First-principles data

a-HfO$_2$ with a surface OH coverage of 6.7 per nm², reaction OH* + OctSH → C8H17S* + H2O (OctSH = 1-octanethiol), 2.39 nm² cell, gas at 10 Pa
functional: transition-state theory on optB88-vdW//r2SCAN+rVV10
remark: not checked against measurements; one patch of a glass that a learned potential made
−k$_B$ d ln k$_{des}$/d(1/T) of the gaseous product at 250 °C: 0.83 eV
base-10 logarithm of the product desorption rate constant in s⁻¹ at 250 °C: 8.7

a-SiO$_2$ with a surface OH coverage of 4.1 per nm², reaction C6H15Si* + H2O → C6H16OSi + H* at a full inhibitor layer of butyl(dimethylamino)dimethylsilane (bound by SiMe2(nBu)(NMe2) + H* → SiC6H15* + C2H7N; 2.1 per nm²), 1.45 nm² cell, gas at 10 Pa
functional: transition-state theory on optB88-vdW//r2SCAN+rVV10
remark: r2SCAN+rVV10 missed its lab check on layers' densities and losses; one patch of a glass that a learned potential made; the slab has a lower form
−k$_B$ d ln k$_{des}$/d(1/T) of the gaseous product at 250 °C: 1.28 eV
base-10 logarithm of the product desorption rate constant in s⁻¹ at 250 °C: 6.6